Computed values

crystal	symmetry	method	remark	highest zone-center phonon [cm⁻¹]
ordered ScSi0.5Ge0.5Te3	R3, #146	rVV10	without LO-TO splitting	384
ordered Hf0.5Zr0.5STe	P3m1, #156	rVV10	without LO-TO splitting	280